Calculated properties

[RPBE//r²SCAN+rVV10] bare Rh(111) following nitrogen adsorption, 1.3 × 10¹⁴ cm⁻² N added, reaction N(g) → N(surface), 0.75 nm² cell (remark: r2SCAN+rVV10 missed its lab check; its electronic state is in doubt; r2SCAN+rVV10's magnetism here may be an artefact): mean reaction energy between zero coverage and this coverage = -5.09 eV
[GGA-PBEsol] amorphous SiO2 with 4.1 OH per nm², band of the O-H stretch of hydrogen-bonded OH bonded to Si (the higher in wavenumber of 2 such; one mode per cell) at the reacting site before the step O-H* + O-MoCl4* → (O)2MoCl3* + HCl (earlier: MoCl5 binds at O-H and loses Cl as HCl), 1.5 nm² cell (remark: not checked against measurements; one small patch, and a learned potential made the glass): infrared band strength per cell for out-of-plane polarisation = 6.0 km/mol